Simulation summary

formula; case; theory; remark; energy of the heaped or upright form less the flat-lying form [eV]
a 2-atom Ti cluster on graphene; unreacted with the surface; PBEsol; the same calculation in r2SCAN+rVV10 missed its lab check; 1.77
5-atom gold cluster supported on monolayer HfS2 in the 1T phase; unreacted with the surface; PBEsol; "the same calculation in r2SCAN+rVV10 missed its lab check; the flat form isn't level"; -0.56